{"formula": "H-passivated Si(100)-2×1 surface made up of H–Si–Si–H dimers", "case": "band of the bend of CH bonded to two C and Si (mixed with the bend of CH bonded to two C; C-C stretch of CH bonded to two C; the highest in wavenumber of 3 such; one mode per cell) at the reacting site after the step Si-H* + CoCp2 → Si-C5H5* + CoH(C5H5), 1.2 nm² cell", "xc": "rev-vdW-DF2", "remark": "the product may have lower forms", "harmonic vibrational frequency [cm^-1]": 1198}
{"formula": "α-cristobalite SiO2(101) slab bearing 4.9 single silanols (≡Si-OH) per square nanometer of surface", "case": "band of the Si-O stretch of OH bonded to Hf and Si (one mode per cell) at the reacting site before the step O-HfI3* + H2S → O-HfI2(SH)* + HI (earlier: HfI4 binds at O-H and loses I as HI), 1.6 nm² cell", "xc": "GGA-PBEsol", "remark": "such values missed their lab check in r2SCAN+rVV10; less sure, as it couples to atoms that were held", "harmonic vibrational frequency [cm^-1]": 797}